Computed values

aqueous half-reaction [Mn(OH)4(H2O)2]⁻ + e⁻ ⇌ [Mn(OH)4]²⁻ + 2 H2O by PBE0-D3(BJ)/SMD//B3LYP-D4 with no outer waters and a literature proton hydration energy (remark: the same calculation in ωB97M-V/SMD missed its lab check; the method's mean absolute error on like measurements is 0.38 V; a structure keeps a stray imaginary mode) → E⁰ vs. standard hydrogen electrode -0.62 V
TiN(001)/a-HfO2/TiN(001) MIM structure with 5.2 added oxygen atoms per nm², Mg on Hf's site (3.1 Å into the amorphous HfO2 from the electrode's outer plane; nearest its centre are Mg at 0.0 Å, O at 1.9 Å and O at 2.0 Å) in a stack by PBEsol on r²SCAN geometries (remark: atoms' shifts narrowly missed their lab check; one small model of the interface; the stack has a lower, rebuilt form) → initial-state O 1s BE with the defect minus that without it, for one atom 1.9 Å from the defect center -0.62 eV, defect-induced O 1s XPS binding energy shift in the initial-state approximation for an atom located 2.0 Å from the center of the defect, ranked 3rd of the 3 types there in descending order of value -0.46 eV, defect-induced ΔEB(O 1s) (initial state, one atom 2.0 Å from the defect center, 2nd highest of 3 distinct values there) -0.23 eV, defect-induced O 1s XPS binding energy shift in the initial-state approximation for the one atom of the highest-valued of 3 types located 2.0 Å from the center of the defect -0.02 eV, initial-state O 1s BE with the defect minus that without it, for one atom 2.1 Å from the defect center -0.19 eV, initial-state O 1s BE with the defect minus that without it, for one atom 3.0 Å from the defect center -0.33 eV
gas-phase reaction TaCl4(acac) → TaCl3(acac) + Cl, acac: acetylacetonato by PBE0-D3(BJ) → Ta-Cl bond length to the leaving ligand in the reactant 2.339 angstrom, Wiberg-Mayer bond order to the leaving group (total) 0.88, relaxed force constant of the dissociating bond 188 N/m, QTAIM charge of the leaving ligand in the reactant -0.58 e, non-ZPE-corrected dissociation energy to fragments in their unrelaxed geometries 441 kJ/mol
clean (110) surface of molybdenum, reaction MoO2(acac)2 → C10H13MoO6* + H* (by C-H scission; MoO2(acac)2 = bis(acetylacetonato)dioxomolybdenum) at a full inhibitor layer of butanethiol (bound by BuSH → C4H9S* + ½ H2; 5.9 per nm²), less one molecule per cell,, 10 Pa gas pressure, 1.54 nm² cell by transition-state theory on r²SCAN+rVV10 (remark: not checked against measurements; a product has no bond to the surface, and might desorb; an unconfirmed saddle; with estimated vibrations) → log10 of the rate constant of the reverse reaction in s⁻¹ at 250 °C 5.4
a-Al2O3 with a surface OH coverage of 7.2 per nm², reaction O-H* + HfCl4 → O-HfCl3* + HCl, 10 Pa gas pressure, 1.11 nm² cell by transition-state theory on r²SCAN+rVV10 (remark: this method missed its lab check on sticking probabilities; includes a surface proton's move; one patch of a glass that a learned potential made; other bonds change too; the saddle may be that of another motion; the slab has a lower form) → Arrhenius activation energy of the reaction from the adsorbed state at 250 °C 0.85 eV, log10(ν / s⁻¹) of the reaction out of the adsorbed state at 250 °C 14.3, decadic logarithm of the rate coefficient in s⁻¹ for reaction out of the adsorbed state at 250 °C 6.2
SiH4(ads) → SiH3(ads) + H(ads) on Si-terminated Mo3Si(110) by rev-vdW-DF2 → Si–H distance in the transition state, breaking bond 2.41 angstrom, magnitude of the TS imaginary frequency with the slab atoms held fixed 313 cm^-1, net QTAIM charge on the adsorbate in the transition state -0.52 e, zero-point energy contribution to the forward activation barrier -0.08 eV
tetragonal CaZn2Al2 (space group I4/mmm, no. 139), r2SCAN-relaxed structure by hybrid DFT (HSE06) → Sharvin conductance per unit area through the (001) plane 0.575 ×10¹⁵ S/m², Sharvin conductance per unit area through the (100) plane 0.638 ×10¹⁵ S/m², Sharvin conductance per unit area through the (110) plane 0.640 ×10¹⁵ S/m², Sharvin conductance per unit area through the (101) plane 0.664 ×10¹⁵ S/m², Sharvin conductance per unit area through the (111) plane 0.648 ×10¹⁵ S/m²
initially bare Cu(111), after adsorbing 6.1 N per nm², reaction 1/2 N2(g) → N(surface), 0.66 nm² cell by rev-vdW-DF2//r²SCAN+rVV10 (remark: r2SCAN+rVV10 missed its lab check; a rebuilt layer, which a real surface needn't reach) → mean ΔE_rxn from zero up to this coverage 1.19 eV, mean reaction energy between 4.6 nm⁻² and this coverage 1.34 eV